formula, space group, system, method, result
Ir4ScSr2Ge3, "P-4m2, No. 115", "point defect Sb_Ge (4-fold site), substituted fraction x = 1/12", r²SCAN, lattice constant a 4.198 Å; lattice constant c 11.03 Å; mean distance from the doped site to its 4 nearest neighbours 2.840 Å; change in volume per atom 0.586 %
Ba3In2O6, I4/mmm, "Y substituting for Ba (22-fold site), 1 in 9", r²SCAN, lattice constant a 4.242 Å; lattice constant c 21.14 Å; mean distance from the doped site to its nearest neighbour 2.173 Å; change in volume per atom -0.520 %
Ti5C3Si2, C2/m, -, r²SCAN, lattice constant a 5.298 Å; lattice constant b 3.060 Å; lattice constant c 15.34 Å; density 4.456 g/cm³; mean distance to the nearest neighbour 2.225 Å; mean distance from C to its 6 nearest neighbours 2.129 Å
Zr5BN4, "I4/m, No. 87", "point defect Hf_Zr (next to 1 B and 5 N), substituted fraction x = 1/15", r²SCAN, lattice constant a 7.353 Å; lattice constant c 4.627 Å; mean distance from the doped site to its 6 nearest neighbours 2.292 Å; change in volume per atom -0.254 %
Y5Ag2In, I4/mcm, -, r²SCAN, lattice constant a 8.036 Å; lattice constant c 13.50 Å
CsCl-type CuPd, -, "point defect Na_Cu, substituted fraction x = 1/16", r²SCAN, lattice constant a 2.993 Å; mean distance from the doped site to its 8 nearest neighbours 2.658 Å; change in volume per atom 1.297 %
B11 TiAu, P4/nmm, "Na substituting for Ti, 5% Na", r²SCAN, lattice constant a 3.352 Å; lattice constant c 6.047 Å; mean distance from the doped site to its 14 nearest neighbours 3.037 Å; change in volume per atom 0.917 %
HfZrBiSb, P-3m1, -, r²SCAN, lattice constant a 4.158 Å; lattice constant c 13.59 Å; density 9.804 g/cm³; mean distance to the nearest neighbour 2.895 Å; shortest distance between two atoms 2.852 Å
LaTlSeTe, R3m, "S substituting for Te, 14.3% S", HSE, lattice constant a 4.509 Å; lattice constant c 23.68 Å; mean distance from the doped site to its 6 nearest neighbours 3.243 Å; change in volume per atom -1.634 %
WSi5C6, "P2, No. 3", "point defect N_C (next to 3 Si and 1 W), substituted fraction x = 1/12", r²SCAN, lattice constant a 4.415 Å; lattice constant b 4.437 Å; lattice constant c 7.003 Å; mean distance from the doped site to its 4 nearest neighbours 1.925 Å; change in volume per atom -0.861 %
AuPd3La2P4, "C222, No. 21", "point defect Se_P (site 2 of 3), substituted fraction x = 1/12", r²SCAN, lattice constant a 6.248 Å; lattice constant b 6.245 Å; lattice constant c 9.571 Å; mean distance from the doped site to its 4 nearest neighbours 2.548 Å; change in volume per atom 1.260 %
CoHgC4N4S4, "C2, No. 5", -, r²SCAN, lattice constant a 15.70 Å; lattice constant b 4.590 Å; lattice constant c 11.10 Å
Ga2PAs, "P-1, No. 2", -, GGA-PBEsol, lattice constant a 3.622 Å; lattice constant b 6.315 Å; lattice constant c 7.191 Å; density 5.745 g/cm³; mean distance to the nearest neighbour 2.564 Å; mean distance from Ga to its 6 nearest neighbours 2.610 Å
AgCu2PS4, Pmn21, "Hf substituting for Cu, 12.5% Hf", GGA-PBEsol, lattice constant a 7.485 Å; lattice constant b 6.139 Å; lattice constant c 6.429 Å; mean distance from the doped site to its 4 nearest neighbours 2.470 Å; change in volume per atom 2.876 %
LiAgCl2, I-42d, -, r²SCAN, lattice constant a 5.792 Å; lattice constant c 11.07 Å
CrWN2, Cm, "Al substituting for Cr, 1 in 8", GGA-PBEsol, lattice constant a 4.923 Å; lattice constant b 2.870 Å; lattice constant c 5.502 Å; mean distance from the doped site to its 6 nearest neighbours 2.041 Å; change in volume per atom -0.085 %
Ga3In2As4Sb, "F222, No. 22", "point defect Mg_In, substituted fraction x = 1/6", r²SCAN, lattice constant a 5.847 Å; lattice constant b 5.851 Å; lattice constant c 30.34 Å; mean distance from the doped site to its 4 nearest neighbours 2.655 Å; change in volume per atom -0.767 %
Ra2LuSbO6, Fm-3m, "Ac substituting for Ra, 1 in 8", r²SCAN, lattice constant a 8.475 Å; mean distance from the doped site to its 12 nearest neighbours 2.893 Å; change in volume per atom 0.666 %
PtTiO4, "I4_1md, No. 109", "point defect P_O (next to 2 Pt and 1 Ti), substituted fraction x = 1/24", r²SCAN, lattice constant a 6.561 Å; lattice constant c 6.153 Å; mean distance from the doped site to its 3 nearest neighbours 2.232 Å; change in volume per atom 3.099 %
Al3Ga4P3As4, "R3m, No. 160", "point defect Ge_Ga (site 1 of 4), 25% Ge substitution", r²SCAN, lattice constant a 3.987 Å; lattice constant c 67.22 Å; mean distance from the doped site to its 4 nearest neighbours 2.444 Å; change in volume per atom 1.311 %
Co5GeSi4, "P4/m, No. 83", -, r²SCAN, lattice constant a 6.416 Å; lattice constant c 2.614 Å; density 7.401 g/cm³; mean distance to the nearest neighbour 2.355 Å; shortest distance between two atoms 2.319 Å
FeAlSi, I4mm, "Pb substituting for Al, 1 in 9", GGA-PBEsol, lattice constant a 3.066 Å; lattice constant c 8.012 Å; mean distance from the doped site to its 10 nearest neighbours 2.695 Å; change in volume per atom 4.756 %
TiAl, P3m1, -, r²SCAN, lattice constant a 2.915 Å; lattice constant c 22.57 Å
AlPtHf, "P-62c, No. 190", "point defect Sc_Hf, substituted fraction x = 1/12", r²SCAN, lattice constant a 7.102 Å; lattice constant c 7.161 Å; mean distance from the doped site to its 11 nearest neighbours 2.960 Å; change in volume per atom 0.094 %